ωB97X-D3(BJ) predicts that gaseous WF5Cl⁻ (doublet, anion of: chloropentafluorotungsten) has a largest fluorine–tungsten–fluorine bond angle of 179 °. ωB97X-D3(BJ) gives gaseous W(vinyl)F5 (name: pentafluoro(vinyl)tungsten) a largest fluorine–tungsten–fluorine bond angle of 169 °.